Computed values

When ScInAl2N4 (space group I-4) (-2% biaxial strain in the (001) plane) is calculated with DFT-PBEsol, the perpendicular strain ε<sub>⊥</sub> along the (001) normal is 2.702 %. When tetragonal Hf<sub>4</sub>CrN<sub>5</sub> (hafnium chromium nitride) (space group I4/m, #87) (-3% biaxial strain in the (001) plane) is calculated with DFT-PBEsol, the perpendicular strain ε<sub>⊥</sub> along the (001) normal is 1.079 %. When tetragonal Cs<sub>2</sub>HgF<sub>4</sub> (cesium mercury fluoride) (space group I4/mmm, #139) (+1.5% biaxial strain in the (001) plane) is calculated with DFT (LDA), the perpendicular strain ε<sub>⊥</sub> along the (001) normal is -1.254 %. We ran DFT-r2SCAN on tetragonal ordered Hf<sub>0.8</sub>Ti<sub>0.2</sub>N (space group I4/mmm, #139) (+1% biaxial strain in the (001) plane) and found that its perpendicular strain ε<sub>⊥</sub> along the (001) normal is -0.526 %. When tetragonal Mg<sub>4</sub>CuSe<sub>5</sub> (magnesium copper selenide) (space group I4/mmm, #139) (+0.75% biaxial strain in the (001) plane) is calculated with DFT-PBEsol, the perpendicular strain ε<sub>⊥</sub> along the (001) normal is -0.463 %. When tetragonal Fe-Pt-Ni compound Fe<sub>2</sub>Pt<sub>3</sub>Ni<sub>3</sub> (space group P4mm, #99) (-2% biaxial strain in the (001) plane) is calculated with DFT-PBEsol, the perpendicular strain ε<sub>⊥</sub> along the (001) normal is 2.619 %. When tetragonal RbLaAu<sub>4</sub>O<sub>8</sub> (rubidium lanthanum gold oxide) (space group I-4, #82) (-3.6% biaxial strain in the (001) plane) is calculated with DFT-PBEsol, the perpendicular strain ε<sub>⊥</sub> along the (001) normal is 2.738 %. When tetragonal CuBiOTe (space group P4/nmm, #129) (+1% biaxial strain in the (001) plane) is calculated with DFT-PBE, the perpendicular strain ε<sub>⊥</sub> along the (001) normal is -1.085 %. When tetragonal Ta<sub>2</sub>Nb<sub>2</sub>CN<sub>3</sub> (space group I4/mmm, #139) (-1.5% biaxial strain in the (001) plane) is calculated with DFT-r2SCAN, the perpendicular strain ε<sub>⊥</sub> along the (001) normal is 0.612 %. We ran DFT-PBE on tetragonal NdFeSi (neodymium iron silicide) (space group P4/nmm, #129) (-3% biaxial strain in the (001) plane) and found that its perpendicular strain ε<sub>⊥</sub> along the (001) normal is 3.411 %. We ran DFT-PBEsol on tetragonal ordered Ga<sub>0.875</sub>Al<sub>0.125</sub>P (space group P-4m2, #115) (+2.4% biaxial strain in the (001) plane) and found that its perpendicular strain ε<sub>⊥</sub> along the (001) normal is -2.232 %. When tetragonal Zr<sub>2</sub>Si (zirconium silicide) (space group I4/mcm, #140) (+1.5% biaxial strain in the (001) plane) is calculated with DFT-PBEsol, the perpendicular strain ε<sub>⊥</sub> along the (001) normal is -0.930 %.